According to PBEsol on r2SCAN+rVV10 geometries, a polar o-phase (Pca21) HfO2 (111) film with 5 layers of metal ions and vacuum on both sides (P ∥ c, 4 × (O → NH) per face, 45 Å² cell) (remark: not checked against measurements; sensitive to the arrangement of H) has a vacuum level on the side the polarization points toward minus that on the opposite side of -1.31 eV. At the PBEsol on r2SCAN+rVV10 geometries level, a polar o-phase (Pca21) ZrO2 (101) film with 7 layers of metal ions and vacuum on both sides (polar axis along c, clean surfaces) (remark: not checked against measurements; it may have no barrier to the lower form; only metastable) shows a vacuum level on the side the polarization points toward minus that on the opposite side of -1.66 eV. According to r2SCAN+rVV10, a free-standing (0001) film of 6 cation layers cut from wurtzite (P63mc) GaN (2×2 cell, with 2 × (F⁻ added on the positive face and H⁺ added on the negative face) per 35 Å² cell) (remark: not checked against measurements; unsure, as the film's gap is nearly or fully closed in r2SCAN+rVV10; sensitive to the arrangement of H) has a vacuum level on the side the polarization points toward minus that on the opposite side of -0.89 eV. According to r2SCAN on r2SCAN+rVV10 geometries, a polar o-phase (Pca21) Hf0.5Zr0.5O2 (101) film with 8 layers of metal ions and vacuum on both sides (3 NH3 adsorbed for every 37 Å² of each face, alternately stacked Hf and Zr planes, polar direction parallel to c) (remark: not checked against measurements; it may have no barrier to the lower form; some molecules are loosely bound and turn easily; sensitive to the arrangement of H; only metastable) has a vacuum level on the side the polarization points toward minus that on the opposite side of -1.09 eV.